DFT results

isolated Zr adatom at a close-packed step edge of Pt(100) by transition-state theory on RPBE with r2SCAN+rVV10's prefactor (remark: the same calculation in r2SCAN+rVV10 missed its lab check on barriers; the adatom is metastable, as it's lower once it enters or rearranges the surface; the prefactor is assumed, and may be tenfold off) -> rate per path of descending the step by exchange (25 °C) 2.2e+06 s⁻¹, rate per path of descending the step by exchange (100 °C) 3.8e+07 s⁻¹, rate per path of descending the step by exchange (250 °C) 9.6e+08 s⁻¹, rate per path of descending the step by exchange (400 °C) 5.8e+09 s⁻¹
Rh/Rh(111), single adatom at an A-type step with alternating Rh and Sn edge atoms by transition-state theory on r2SCAN+rVV10 with PBEsol's prefactor (remark: this method missed its lab check on barriers; the slab's magnetism may be an artefact; the added element's arrangement is assumed; the prefactor is assumed, and may be tenfold off; only a scale, as the barrier is under 3 kT) -> rate per path of descending the step by exchange (400 °C) 3.9e+11 s⁻¹